Simulation summary

crystal; symmetry; functional; result
CsAc(SO4)2; P2_1/m; r2SCAN; "average Bader volume of Cs 34.4 Å^3; average Bader volume of Ac 21.3 Å^3; average Bader volume of S 3.4 Å^3; average Bader volume of O 16.5 Å^3"
Cs2PtSe2; Immm; r2SCAN+rVV10; "average Bader volume of Cs 35.4 Å^3; average Bader volume of Pt 25.3 Å^3; average Bader volume of Se 30.7 Å^3"
LiSi2O2(AsO4); C2/c; r2SCAN; "shortest Si–O distance 1.61 Å; shortest As–O distance 1.82 Å; shortest Li–O distance 1.98 Å"
Sr2InGa2; C2/m; r2SCAN; "CIELAB lightness 79; redness (a*) 0.00; b* coordinate in CIELAB colour space -2; CIELAB chroma 2"